## tetragonal Ta$_{4}$N$_{5}$ [I4/m], C$_\text{i}$ defect, P_CH$_{4}$ = P_H$_{2}$ = 1 bar, solid solution only, compounds not considered
PBEsol on rescaled r2SCAN geometries results
remark: not checked against measurements
common logarithm of the equilibrium C-to-host atom ratio in solid solution at 100 °C: -54.2
common logarithm of the equilibrium C-to-host atom ratio in solid solution at 400 °C: -28.1
common logarithm of the equilibrium C-to-host atom ratio in solid solution at 800 °C: -15.8